First-principles data

Task: estimate the rev-vdW-DF2 result for HCHO adsorbed on Ru(0001) precovered with 1.9 (Cp) per nm² (1.59 nm² cell).
Answer: d_min(C–Ru), adsorbate C to surface Ru 2.27 Å, d_min(O–Ru), adsorbate O to surface Ru 2.06 Å, max. C-H bond length (adsorbate) 1.16 Å and r(C–O) within the adsorbate 1.33 Å